Calculations on interstitial Zn in InGaZnO4 (space group P2/m) (Ga and Zn ordered in rows, charge +2, on the In site with 6 O at 2.17 to 2.23 Å, atom: In with 4 O at 2.05 to 2.12 Å, 3 Zn at 2.47 to 2.95 Å and 1 Ga at 2.95 Å, part of the defect) with PBEsol ΔSCF on r²SCAN geometries (remark: such values missed their lab check, which had only other elements; metastable, as the same atoms form a lower defect) yield an In 3d binding energy minus its site-averaged value in the defect-free lattice of 1.17 eV.